Computed values

Crystal  Space group  System  Functional  Remark  Result
Y2BiO  P4/nmm  (110) surface  r2SCAN+rVV10  -  surface energy 1.0 J/m2
monoclinic Ag2PbHgTe3S(11-1)  Cm  -  r2SCAN+rVV10  -  surface energy 0.3 J/m2
La3AsTe3  P21/m  (001) surface  DFT-r2SCAN  on (001), O next to La, H to La and Te  barrier to splitting gaseous H2O in r2SCAN 0.11 eV
triclinic erbium selenite (Er2(SeO3)3)  P-1  -  DFT-r2SCAN  -  formation energy -2.1 eV/atom
Ca4Al6O13  I-43m  (211) surface  DFT-r2SCAN  -  surface energy 1.4 J/m2
tetragonal Mg2Ag3(110)  I4/mmm  -  RPBE  on (110), next to Ag  energy of H2's fragments side by side in RPBE 0.55 eV
rhombohedral RbYSe2(0001)  R-3m  -  r2SCAN+rVV10  -  ionization potential 1.8 eV
triclinic NaTbSi2O6  P-1  -  DFT-r2SCAN  -  volume 14 Å³/atom
TiGa2  I41/amd  -  DFT-PBEsol  -  shear modulus 77 GPa; Young's modulus 189 GPa
cubic W3Cr(111)  Fm-3m  -  DFT-r2SCAN  -  surface energy 3.5 J/m2
trigonal YZr2N3(01-12)  P-3m1  -  DFT-r2SCAN  -  surface energy 1.4 J/m2
orthorhombic Ru3Rh13  Amm2  -  DFT-r2SCAN  -  bulk modulus 293 GPa